sulvanite Cu3VS4 (space group P-43m) by r2SCAN meta-GGA => r2SCAN electronic dielectric constant 6.83
Zn8In3Ga5O20 (space group P63/mmc) by r2SCAN meta-GGA => r2SCAN electronic dielectric constant 4.08
Tl3MgCdTa3O14 (space group R-3m, rhombohedral) by r2SCAN meta-GGA => r2SCAN electronic dielectric constant 6.19
HgZnO2 (space group R-3m, rhombohedral) by r2SCAN meta-GGA => r2SCAN electronic dielectric constant 6.24
Cd4TeSeS2 (space group I-42m) by r2SCAN meta-GGA => r2SCAN electronic dielectric constant 6.34
Li2SnTeO6 (space group Pnn2, orthorhombic) by r2SCAN meta-GGA => r2SCAN electronic dielectric constant 3.52
Sc4Sn3O12 (space group P-1, triclinic) by r2SCAN meta-GGA => r2SCAN electronic dielectric constant 4.33
InGaF4 (space group Pnma, orthorhombic) by r2SCAN meta-GGA => r2SCAN electronic dielectric constant 3.41
CuGaSiTe2Se2 (space group C2, monoclinic) by r2SCAN meta-GGA => r2SCAN electronic dielectric constant 8.91
P2O3 (space group P2_1, monoclinic) by r2SCAN meta-GGA => r2SCAN electronic dielectric constant 3.90
Cd8Be3O11 (space group Cc) by r2SCAN meta-GGA => r2SCAN electronic dielectric constant 4.83
Mg3Se2S (space group I-4m2, tetragonal) by r2SCAN meta-GGA => r2SCAN electronic dielectric constant 4.09
SrSbO3 (space group P21/c) by r2SCAN meta-GGA => r2SCAN electronic dielectric constant 5.40
ZnBe2O3 (space group Cmc21) by r2SCAN meta-GGA => r2SCAN electronic dielectric constant 3.36
K3VO4 (space group P2_13, cubic) by r2SCAN meta-GGA => r2SCAN electronic dielectric constant 2.68
LiBaMgSiN3 (space group C2/m, monoclinic) by r2SCAN meta-GGA => r2SCAN electronic dielectric constant 4.93
Sc2WO6 (space group P2/c) by r2SCAN meta-GGA => r2SCAN electronic dielectric constant 5.16
Zn11SnTe8Se4 (space group P1, triclinic) by r2SCAN meta-GGA => r2SCAN electronic dielectric constant 8.21
B6O3N4 (space group P6_3/m, hexagonal) by r2SCAN meta-GGA => r2SCAN electronic dielectric constant 3.19
Rb2Zn3S4 (space group Ibam, orthorhombic) by r2SCAN meta-GGA => r2SCAN electronic dielectric constant 4.26
Cs4Li4Cu2Ga2Se5S3 (space group C2, monoclinic) by r2SCAN meta-GGA => r2SCAN electronic dielectric constant 4.53
orthorhombic CaZrO3 (space group Pnma) by r2SCAN meta-GGA => r2SCAN electronic dielectric constant 4.27
antifluorite K2O by r2SCAN meta-GGA => r2SCAN electronic dielectric constant 2.93
CdSnS2 (space group R-3m) by r2SCAN meta-GGA => r2SCAN electronic dielectric constant 13.32
Pb3Zr2TiO12 (space group P2/c, monoclinic) by r2SCAN meta-GGA => r2SCAN electronic dielectric constant 6.06
BiAsO4 (space group I4_1/amd, tetragonal) by r2SCAN meta-GGA => r2SCAN electronic dielectric constant 4.41
ZnBeTe2 (space group Cmmm, orthorhombic) by r2SCAN meta-GGA => r2SCAN electronic dielectric constant 6.95
RbGaH3 (space group P-62m, hexagonal) by r2SCAN meta-GGA => r2SCAN electronic dielectric constant 2.76
Al4SbAs3 (space group P-43m, cubic) by r2SCAN meta-GGA => r2SCAN electronic dielectric constant 8.80
Ca3CdZnAs2S2 (space group P2_1/m, monoclinic) by r2SCAN meta-GGA => r2SCAN electronic dielectric constant 7.33
GaSbO4 (space group I4_1md, tetragonal) by r2SCAN meta-GGA => r2SCAN electronic dielectric constant 4.08
Cd3Zn4Al4Se12 (space group P1) by r2SCAN meta-GGA => r2SCAN electronic dielectric constant 6.07